Simulation summary

Compound & Symmetry & System & Functional & Computed band-gap energy [eV] \\
\hline
Ag2Zn3Ga2 & C2/m & (100) surface, 4.3 Å film & DFT-HSE06 & 0.0 \\
Sr2Ni2SnGe3 & Cm & - & DFT-HSE06 & 0.0 \\
CsRb$_3$Br$_4$F$_4$ & Amm2 & - & RS-DDH & 5.5 \\
HfTaZr & P3m1 & - & DFT-HSE06 & 0.0 \\
TaGa2Al & - & (100) film, about 11 Å thick ({110} on the underlying tetragonal axes), with In for the outermost Al & DFT-HSE06 & 0.0 \\
Ta$_3$VN$_3$ & Fmm2 & - & DFT-r2SCAN & 0.0 \\
V2Ru2Ga & Cmcm & - & DFT-r2SCAN & 0.0 \\
Ca$_4$Al$_3$GaO$_{10}$ & Cm & - & N12-SX & 5.1 \\